{"formula": "Sr₅Ca₃Si₄", "sg": "#6", "case": "neutral vacancy on the silicon sublattice (V_Si) (site 1 of 4), pure-element reservoirs, 24-atom supercell", "xc": "LDA", "remark": "doubtful: it includes the strain energy of another functional's geometry", "defect formation enthalpy ΔHf [eV]": 2.67}